Calculated properties

[scalar-relativistic r2SCAN] an isolated pair of neutral Na and La atoms, lowest electronic state found, spin-unrestricted: net unpaired electron count at an internuclear distance of 0.5 Å = 2, net unpaired electron count at an internuclear distance of 0.6 Å = 2, net unpaired electron count at an internuclear distance of 0.7 Å = 2, net unpaired electron count at an internuclear distance of 0.8 Å = 4, net unpaired electron count at an internuclear distance of 0.9 Å = 4, net unpaired electron count at an internuclear distance of 1 Å = 4
[scalar-relativistic r2SCAN] pair of neutral Y and Cd atoms in vacuum, lowest-energy spin-unrestricted solution found (remark: spin-contaminated, so the true ground state's may differ): net unpaired electron count at an internuclear distance of 2.8 Å = 1, net unpaired electron count at an internuclear distance of 3 Å = 1